Computed values

r2SCAN gives a (011)-oriented surface of orthorhombic Ba<sub>3</sub>Al<sub>2</sub>N<sub>4</sub> (Pnna) (terminated by half a layer of N over half a layer of Al, half a layer of N and Ba) a calculated surface bandgap E<sub>g</sub> of 0.89 eV.
r2SCAN with HSE06 band edges predicts that a substitutional sulfur impurity at the chlorine site in orthorhombic Ba(NO<sub>3</sub>)Cl (Pnma) has an unpaired-electron count n<sub>unp</sub> at a net charge of +3 of 0.00, an unpaired-electron count n<sub>unp</sub> at a net charge of +2 of 1, an unpaired-electron count n<sub>unp</sub> at a net charge of +1 of 0.00, an unpaired-electron count n<sub>unp</sub> at a net charge of 0 of 1 and an unpaired-electron count n<sub>unp</sub> at a net charge of -1 of 0.00.
HSE06 gives the (101) surface of CuSnIrS4 (Imma) (ending in Cu over 2 S, from the bulk band edges) an IP of 6.43 eV.
HSE06 gives the (001) surface of SrCl2·2H2O (C2/c) (ending in H over O and H, from the bulk band edges) an electron affinity (EA) of 1.31 eV.
r2SCAN+U gives MoSi2O6 (C2/c) a magnetization M of 0.22 Bohr magnetons per atom.
r2SCAN predicts that the (20-1) surface of O6PtSbSr2 (No. 12) (terminated by a half layer of O over a half layer of Sb, a half layer of O and Sr) has an atom-projected moment m of the Pt atoms closest to the surface of 0.35 μ_B.
r2SCAN predicts that a (10-10)-oriented surface of trigonal U<sub>2</sub>N<sub>2</sub>Se (P-3m1) (terminated by half a layer of UN over half a layer of UN and Se) has a surface formation energy of 1.19 J/m2.
r2SCAN with HSE06 band edges predicts that a substitutional aluminum impurity at the tin site in langasite-type La<sub>3</sub>Ga<sub>5</sub>SnO<sub>14</sub> (remark: By its imaginary polar vibration the perfect crystal would distort at 0 K, and these numbers are for the undistorted form) has a transition level ε(0/-1) measured from the VBM of 1.48 eV and a transition level ε(0/-1) measured down from the CBM of 3.69 eV.